{"formula": "4H-SiC", "case": "Si vacancy defect neighboring a H interstitial, 4H polytype, charge -1, spin 1, on the hexagonal site of Si, about C3v symmetry, nucleus: C with 1 H at 1.10 Å and 3 Si at 1.86 Å, 3.31 Å from the atom with the most spin", "xc": "r²SCAN on HSE06 geometries", "Voronoi spin population of the atom [electrons]": 0.007}
{"formula": "monoclinic HfO2", "sg": "P21/c, #14", "case": "F replacing O neighboring a N interstitial, charge +1, spin 1/2, on the O site with 3 Hf at a mean 2.08 Å, about C1 symmetry, nucleus: Hf with 7 O at 2.07 to 2.29 Å and 1 N at 2.27 Å, 2.27 Å from the atom with the most spin", "xc": "PBEsol on HSE06 geometries", "remark": "this charge is never the stable one", "Voronoi spin population of the atom [electrons]": -0.006}
{"formula": "α-quartz SiO2", "sg": "P3221", "case": "C on Si's site next to P on Si's site, charge 0, spin 1/2, about C1 symmetry, nucleus: Si with 4 O at 1.61 to 1.63 Å, 2.7 Å from the atom with the most spin", "xc": "HSE06", "remark": "this charge is never the stable one", "Voronoi spin population of the atom [electrons]": 0.005, "p-projected spin magnetization within the atom's PAW sphere [electrons]": 0.002, "N_d↑ − N_d↓ in the atom's PAW sphere [electrons]": 0.002}
{"formula": "Si", "case": "Sb–vacancy pair (E center), charge -2, spin 1/2, about D3d symmetry, nucleus: Si with 3 Si at 2.34 to 2.39 Å and 1 Sb at 2.82 Å, with the most spin, mean of 6 alike", "xc": "PBEsol on HSE06 geometries", "remark": "probably depends on the cell's size; sensitive to the k-mesh", "Voronoi spin population of the atom [electrons]": 0.052}
{"formula": "beta-Si3N4", "case": "B replacing Si neighboring C replacing N, charge +1, spin 1/2, on the N site with 3 Si at a mean 1.73 Å, about C1 symmetry, nucleus: Si with 3 N at 1.71 to 1.73 Å and 1 C at 1.88 Å, 1.88 Å from the atom with the most spin", "xc": "r²SCAN on HSE06 geometries", "Voronoi spin population of the atom [electrons]": 0.002}